DFT results

We ran HISS on O vacancy with added S near the amorphous La₂O₃/amorphous SiO₂ interface (distance from interface 1 into the amorphous La₂O₃: 1.8 Å) (remark: one site in one model; the defect moves or rebonds away from this site; includes a wider rearrangement of the stack; its depth differs with its charge; not checked against measurements) and found that its binding energy of S relative to a free S atom (positive if bound), charge state 0 before and after binding is 8.07 eV and its binding energy with respect to atomic S (positive = exothermic binding) at EF = EC of amorphous La₂O₃ is 8.07 eV.